Computed values

BaCaTi2O6 in R3 was studied in r2SCAN, of the electrons alone, at long wavelengths, where its refractive index equals 2.313 and its birefringence equals 0.089.

In2WN4 in Fd-3m was studied in r2SCAN meta-GGA, where its highest vibration at Γ, without the longitudinal shift equals 903 cm⁻¹, its frequency of the strongest infrared line equals 620 cm⁻¹, its share of the strongest infrared line in the strength of all equals 78 %, its strength of the strongest infrared line equals 9651 km/mol per formula unit and its strength per volume of all the infrared lines equals 136.99 km/mol per Å³.

Measurements on K2O (cubic, Fm-3m) find a formation enthalpy of -363 kJ/mol, or -1.25 eV/atom. K2O in P-62m was studied in r2SCAN+rVV10, where its formation energy equals -1.2 eV/atom.

Within a learned potential, orthorhombic Li6NiSi3Zn2 in No. 44 is found to have a height above the crystal of the lowest other structure that a search finds, as a learned potential, and not DFT, relaxes both of 86 meV per atom.

Within r2SCAN meta-GGA, orthorhombic GeN2Sr in No. 19 is found to have a density of 5.46 g/cm³ and a cohesive energy of 4.53 eV/atom.

Within HSE06 hybrid DFT, tetragonal F8Hg2Zr in No. 121 is found to have a calculated least direct gap of 4.96 eV.

Within r2SCAN meta-GGA, orthorhombic AlNi2Y2 in No. 71 is found to have a volume of 19 Å³/atom.

rhombohedral Cl6MgTe in No. 146 (gap: G0W0, wavelength: 230, thickness: 500) was studied in G0W0@r2SCAN (with r2SCAN's spin-orbit coupling added), where its calculated band gap with spin-orbit coupling equals 4.63 eV and its calculated excess of the least direct gap over the band gap with spin-orbit coupling equals 0.03 eV.

Within r2SCAN, averaged at 300 K, orthorhombic BaCu2O2 in No. 69 is found to have a mean hole mass of 0.68 mₑ.

Within r2SCAN+rVV10 with independent particles and HSE06's gap, K2Sn3S6 in C2/m is found to have an electronic permittivity by independent particles of 7.14, a spread of the onset of absorption between polarisations of 0.11 eV and a limiting solar efficiency of a film 500 nm thick of 20.4 %.

rhombohedral F6Mg2NaRb in No. 146 was studied in DFT (PBEsol) (remark: without LO-TO splitting), where its highest zone-center phonon equals 484 cm-1.

Within r2SCAN meta-GGA, cubic LiMgPt2 in No. 225 is found to have a phonon-limited resistivity at 300 K along the best direction in r2SCAN of 3.37 μΩ cm, a ratio of the highest to the lowest resistivity by direction in r2SCAN of 1, a phonon-limited resistivity at 77 K by Ziman's formula in r2SCAN of 0.68 μΩ cm, a rise of the phonon-limited resistivity with temperature at 300 K in r2SCAN of 0.36 % per K, a Drude lifetime of the electrons at 300 K in r2SCAN of 26.8 fs and a plasma energy in r2SCAN of 7.36 eV.